DFT results

At the r²SCAN+rVV10 level, MoCl5 adsorbed on a full inhibitor layer of (dimethylamino)dimethyl(3,3,3-trifluoropropyl)silane (bound by SiMe2(C2H4CF3)(NMe2) → SiC6H13NF3* + CH3*; 1.3 per nm²), less one molecule per cell, on bare (110) face of tungsten (1.48 nm² supercell) shows a shortest distance from the molecule's Mo to the surface's W of 2.58 Å, a height of the precursor's Mo above the undisturbed layer's top heavy atom of -2.8 Å and a net Bader charge of the adsorbed molecule of -2.07 e.